Calculations on the Al4Ag8La (101) surface [I4/mmm, No. 139] (terminated by LaAg2Al2 over Ag and, on the other side, terminated by Ag over Ag and Ag2Al2) with r²SCAN yield an avg. surface energy γs of 1.10 J m⁻² and a mean tensile surface stress τ (in-plane average) of 0.9 N/m.